DFT results

Crystal & Symmetry & Theory & Average Li-site bond length (first coordination sphere) [Å] \\
\hline
Li$_{2}$ZnO$_{2}$ & P2$_{1}$/c, #14 & DFT-PBE & 2.021 \\